First-principles data

Crystal	Symmetry	System	Functional	d(Li–O) of the most stretched bond at tensile strain ε = 0% [Å]	d(Li–O) of the most stretched bond at tensile strain ε = 1% [Å]	d(Li–O) of the most stretched bond at tensile strain ε = 2.5% [Å]	d(Li–O) of the most stretched bond at tensile strain ε = 5% [Å]	d(Li–O) of the most stretched bond at tensile strain ε = 7.5% [Å]	d(Li–O) of the most stretched bond at tensile strain ε = 8.1% [Å]
LiTaO3	R3c	LiNbO3-type structure, in tension along [2-1-10], other stresses relaxed	DFT-r2SCAN	2.034	2.059	2.102	2.184	2.359	2.449
LiNbO3	R3c	LiNbO3-type structure, in tension along [10-11], other stresses relaxed	DFT-r2SCAN	2.049	2.068	2.108	2.174	2.313	2.378